DFT results

Compound & Symmetry & Case & Theory & Remark & Result & experiment \\
\hline
Yb$_{2}$PdPtSb$_{2}$ & P$\bar{4}$m2, no. 115 & - & HSEsol & - & calculated band gap 0.00 eV & - \\
zinc-blende beryllium selenide & - & - & r2SCAN & - & mean electron mass 0.35 m_e & - \\
Cs4Li2PBi & Amm2 & - & PBEsol & doubtful & hole mass (harmonic mean over directions) 1.263 m_e & - \\
NaNbO$_{3}$ (sodium metaniobate) & P4mm, no. 99 & - & RPA@r2SCAN & - & energy of formation -2.64 eV/atom & NaNbO3 (rhombic, Pbcm): formation enthalpy = -1325 kJ/mol (298 K) \\
Fe$_{3}$Al (triiron aluminide) & I4/mmm, no. 139 & NSP calculation & OFR2 & doubtful: it includes the strain energy of another functional's geometry & energy relative to the ferromagnetic start 401.3 meV per Fe atom & - \\
CsVSb & P4/nmm, no. 129 & - & PBEsol & - & density 4.703 g/cm³; mean distance to the nearest neighbour 2.985 Å; lattice constant a 4.050 Å; lattice constant c 13.16 Å; mean distance from the V site to its 4 nearest neighbours 2.682 Å & - \\
Y$_{2}$Pt & Pnma, no. 62 & - & r2SCAN & - & density of states within about 0.4 eV of the Fermi level 0.896 states/eV per atom & - \\
Sn$_{5}$SiGe$_{6}$ & P3m1, no. 156 & - & PBEsol & - & volume 27.3 Å³/atom & - \\
Rb2SiH6 & Fm-3m & -3% biaxial strain in the (111) plane, other dimensions held & HSE06 & doubtful: two programs disagree under PBEsol & hole mass (harmonic mean over directions) 1.333 m_e & - \\
BaAg$_{2}$IrF$_{8}$ & P2/m, no. 10 & - & PBEsol & - & density of states within about 0.4 eV of the Fermi level 0.501 states/eV per atom; spin polarisation near the Fermi level -33.03 %; largest spin moment on one atom 0.573 μB & - \\
h-BN & P63/mmc & -4.5% biaxial strain in the (0001) plane, other dimensions held & HSE06@PBE & - & calculated band gap 5.25 eV & unstrained BN (hexagonal, P63/mmc): band gap = 6.4 eV (approximate) \\
PbCrF$_{6}$ & Fm$\bar{3}$m, no. 225 & - & MACE-MPA-0 (machine-learned potential) & - & lowest optical phonon at the zone centre (negative if imaginary) 25.69 cm⁻¹ & - \\
Cu$_{7}$Cd & Fm$\bar{3}$m, no. 225 & P = 20 GPa & r2SCAN & - & density of states within about 0.2 eV of the Fermi level 0.278 states/eV per atom & - \\
FeTi$_{2}$Si$_{2}$ & C2/m, no. 12 & (001) in-plane biaxial strain of -3% & r2SCAN & - & lattice constant a 9.043 Å; lattice constant b 3.657 Å; lattice constant c 8.982 Å; density 5.204 g/cm³; mean distance to the nearest neighbour 2.343 Å; shortest distance from Fe to its first shell of neighbours 2.152 Å & - \\
C$_{4}$H$_{4}$N$_{8}$O$_{2}$ & P2$_{1}$/c, no. 14 & P = 3 GPa & rVV10 & without LO-TO splitting & top optical phonon 3248 cm-1 & - \\
Li$_{4}$YSc$_{3}$Te$_{8}$ & C2/m, no. 12 & - & MS1 & - & hole mass (harmonic mean over directions) 0.281 m_e & - \\
Pd$_{5}$Si$_{3}$ & Cmmm, no. 65 & - & PBEsol & - & density of states within about 0.2 eV of the Fermi level 0.413 states/eV per atom & - \\
C$_{6}$Cl$_{4}$S$_{6}$Fe$_{2}$ & C2/m, no. 12 & P = 2 GPa & DSH & - & calculated smallest direct gap 4.186 eV & - \\
Zr$_{3}$Ru$_{2}$Cu & Cmmm, no. 65 & - & LDA & - & density of states within about 0.2 eV of the Fermi level 0.653 states/eV per atom & - \\
Na2SiMoN4 & I-4 & +1.5% biaxial strain in the (001) plane & HISS & - & calculated band gap 4.06 eV & - \\
MnNiZn$_{6}$ & I4/mmm, no. 139 & P = 12 GPa & OFR2 & - & density of states within about 0.4 eV of the Fermi level 0.342 states/eV per atom; largest spin moment on one atom 2.474 μB & - \\
Y$_{3}$AsS$_{3}$ & Cm, no. 8 & cell parameters taken from In$_{3}$AsS$_{3}$ & evGW0@r2SCAN & - & calculated smallest direct gap 2.805 eV; median energy of the optical transitions 6.259 eV & - \\
Ni4AgSe8 & F-43m & +1.6% uniaxial strain along [111] & r2SCAN & - & density of states within about 0.4 eV of the Fermi level 0.552 states/eV per atom; energy relative to the unstrained cell 0.989 meV/atom; uniaxial stress, positive in tension 1.034 GPa & - \\
Zr$_{6}$CrSb$_{2}$ & P$\bar{6}$2m, no. 189 & - & PBEsol & without LO-TO splitting & top optical phonon 216 cm-1 & - \\